When Cs3Zn4Sb5O18 in C2 is calculated with r2SCAN+rVV10, the density ρ is 4.89 g cm⁻³ and the E_coh is 4.16 eV per atom.